Simulation summary

Formula & Space group & Case & Method & Remark & Result \\
\hline
Ta7BiGa4C4 & Cm & close pair & PBEsol & - & D(E) averaged from about 0.4 eV below to about 0.4 eV above E$_F$ 0.354 states/eV per atom \\
monoclinic WTa$_2$Zr$_2$C$_5$ & Cm & neutral vacant carbon site (site 3 of 5), 30-atom simulation cell & r²SCAN & - & D(E) averaged from about 0.4 eV below to about 0.4 eV above E$_F$ 0.299 states/eV per atom \\
hexagonal MnTaGe & P$\bar{6}$2m & niobium atom occupying a tantalum lattice site, 1 in every 9 substituted & PBEsol & doubtful & D(E) averaged from about 0.4 eV below to about 0.4 eV above E$_F$ 0.611 states/eV per atom; spin polarization near the Fermi level 3.18 %; net μ$_{spin}$ per cell 2.791 Bohr magnetons; highest spin magnetic moment among all atomic sites 1.754 Bohr magnetons \\
tetragonal SnTiSc$_2$N & P4/mmm & iron atom occupying a tin lattice site, doped with 25% iron & PBEsol & - & D(E) averaged from about 0.4 eV below to about 0.4 eV above E$_F$ 0.649 states/eV per atom \\
orthorhombic Co$_2$FeGe$_2$ & Pmma & antimony atom occupying a germanium lattice site (9-fold site), doped with 25% antimony & LDA (VWN) & - & D(E) averaged from about 0.4 eV below to about 0.4 eV above E$_F$ 0.968 states/eV per atom; spin polarization near the Fermi level -31.19 %; net μ$_{spin}$ per cell 4.947 Bohr magnetons; highest spin magnetic moment among all atomic sites 2.143 Bohr magnetons \\
trigonal Zr$_3$Hf$_2$N$_4$ & P$\bar{3}$m1 & - & r²SCAN+SOC & - & D(E) averaged from about 0.4 eV below to about 0.4 eV above E$_F$ 0.411 states/eV per atom \\
orthorhombic Al$_4$CuIr$_3$La$_2$ & C222 & neutral interstitial aluminum, 30-atom simulation cell & r²SCAN+SOC & - & D(E) averaged from about 0.4 eV below to about 0.4 eV above E$_F$ 0.579 states/eV per atom \\
triclinic In$_7$Rh$_4$Y$_3$ & P$\bar{1}$ & - & r²SCAN & - & D(E) averaged from about 0.4 eV below to about 0.4 eV above E$_F$ 0.527 states/eV per atom \\
trigonal IrGe$_4$ & P3$_1$21 & - & SCAN+rVV10 & - & D(E) averaged from about 0.4 eV below to about 0.4 eV above E$_F$ 0.218 states/eV per atom \\
Ti3Nb2CN4 & C2/m & - & SCAN & - & D(E) averaged from about 0.4 eV below to about 0.4 eV above E$_F$ 0.390 states/eV per atom \\
D022 Al$_3$Ta & I4/mmm & iridium atom occupying a tantalum lattice site, 1 in every 9 substituted & PBEsol & - & D(E) averaged from about 0.4 eV below to about 0.4 eV above E$_F$ 0.238 states/eV per atom \\
orthorhombic Al$_9$Ru$_2$Y$_3$ & Immm & neutral vacant yttrium site (17-fold site), 42-atom simulation cell & BEEF-vdW & - & D(E) averaged from about 0.4 eV below to about 0.4 eV above E$_F$ 0.481 states/eV per atom \\
tetragonal Pd$_5$Sr$_2$P$_2$ & P4/mmm & neutral vacant strontium site (16-fold site), 36-atom simulation cell & r²SCAN & - & D(E) averaged from about 0.4 eV below to about 0.4 eV above E$_F$ 0.407 states/eV per atom \\
Sc4TeSe3 & Pmmm & neutral O interstitial, 32-atom cell & r²SCAN & doubtful: the average over energy may be far from the value at the Fermi level itself, and can even change the other way & D(E) averaged from about 0.4 eV below to about 0.4 eV above E$_F$ 0.586 states/eV per atom \\
monoclinic MoNbGe$_4$ & C2/m & vanadium atom occupying a molybdenum lattice site, 1 in every 6 substituted & HISS & - & D(E) averaged from about 0.4 eV below to about 0.4 eV above E$_F$ 0.238 states/eV per atom \\
triclinic Y$_6$Ge$_2$SbSe$_3$ & P$\bar{1}$ & neutral antisite antimony on the yttrium sublattice (next to 1 Ge, 2 Sb and 3 Se), 36-atom simulation cell & LDA & - & D(E) averaged from about 0.4 eV below to about 0.4 eV above E$_F$ 0.232 states/eV per atom \\
cubic Co$_2$Hf & Fd$\bar{3}$m & neutral antisite cobalt on the hafnium sublattice, 24-atom simulation cell & SCAN & - & D(E) averaged from about 0.4 eV below to about 0.4 eV above E$_F$ 0.714 states/eV per atom; spin polarization near the Fermi level -32.05 %; net μ$_{spin}$ per cell 19.78 Bohr magnetons; highest spin magnetic moment among all atomic sites 1.790 Bohr magnetons \\
trigonal In$_9$AgNi$_5$ & P31m & cadmium atom occupying an indium lattice site (next to 1 Ag, 6 In and 4 Ni), doped with 5.56% cadmium & AM05 & - & D(E) averaged from about 0.4 eV below to about 0.4 eV above E$_F$ 0.334 states/eV per atom \\
tetragonal Al$_2$Ru$_5$Ta$_2$Ti & P4/mmm & - & WC & - & D(E) averaged from about 0.4 eV below to about 0.4 eV above E$_F$ 0.429 states/eV per atom \\
tetragonal AgPt$_5$ & P4/mmm & neutral vacant platinum site (site 1 of 3), 24-atom simulation cell & HISS & - & D(E) averaged from about 0.4 eV below to about 0.4 eV above E$_F$ 0.622 states/eV per atom \\
cubic Cr$_4$TaTi & F$\bar{4}$3m & - & LDA & - & D(E) averaged from about 0.4 eV below to about 0.4 eV above E$_F$ 0.833 states/eV per atom \\
9R-RuBaO$_3$ & R$\bar{3}$m & lanthanum atom occupying a barium lattice site (site 2 of 2), 1 in every 6 substituted & HSE06 & - & D(E) averaged from about 0.4 eV below to about 0.4 eV above E$_F$ 0.307 states/eV per atom \\
La2Ir4InGa3 & P-4m2 & - & PBEsol & - & D(E) averaged from about 0.4 eV below to about 0.4 eV above E$_F$ 0.487 states/eV per atom \\
orthorhombic Al$_3$Ga$_4$ZnCa$_2$ & C222 & gold atom occupying a gallium lattice site (site 2 of 3), 1 in every 12 substituted & r²SCAN & - & D(E) averaged from about 0.4 eV below to about 0.4 eV above E$_F$ 0.209 states/eV per atom \\